Task: estimate the DFT (PBEsol) result for In2GeSnO7 (space group Cm).
Answer: mh* (harmonic average over directions) 1.987 mₑ

Q: What does rigid-ion Morse (force field) give for FeCrO3 (space group R3c) (+1% isotropic strain within the (0001) plane)?
A: The strain energy Es is 2.391 meV/atom and the mean biaxial stress (tension positive) is 3.938 GPa.